Simulation summary

According to DFT-PBEsol, B4P2AsSb (R3m) has a formation energy of -0.03 eV atom⁻¹.

At the DFT-r2SCAN level, ZnAgAu2(10-10) surface (R-3m) (8.4 Å thick layer) (remark: doubtful: the cells may differ in a second way, such as a distortion that only some of them made, so their differences needn't come from the stated change) shows an E_surf of 0.88 J m⁻².

At the DFT-PBEsol level, Pb4IrCo3Nb4 (P-43m) shows an electron effective mass m* of 1.13 mₑ.

At the r2SCAN+rVV10 level, Zn2SeTe(1 1 0) surface (I-42d) (18.6 Å thick layer) shows an E_surf of 0.49 J m⁻².

At the DFT (LDA) level, a neutral P vacancy (site 1 of 2) in Sc4P3Te (P63/mmc) (48-atom cell) shows an average DOS within approximately ±0.4 eV of the Fermi level of 0.349 states/eV per atom.

According to r2SCAN+rVV10, AlFeLa2O6(1 0 0) surface (I4/m) (5.4 Å thick layer) (remark: not the ground state) has an E_vac − E_VBM of 4.84 eV.

At the DFT-HSE06 level, V_Mg^{×} (next to 1 S and 3 Te) in Zn2Mg2S3Te (P3m1) (32-site supercell, all Δμ = 0 relative to the elemental phases) (remark: doubtful: it includes the strain energy of another functional's geometry) shows an E_f of 2.95 eV.

At the DFT-PBEsol level, Ca2AsH(1 0 0) surface (P4/nmm) (8.7 Å thick layer) shows an E_vac − E_VBM of 2.91 eV.